First-principles data

Task: estimate the r²SCAN result for Nb2Al3 (C2/m).
Answer: lattice constant a 9.431 Å, lattice constant b 3.662 Å, lattice constant c 6.483 Å, density 5.360 g/cm³, mean distance to the nearest neighbour 2.722 Å and β of the conventional cell 132.4 °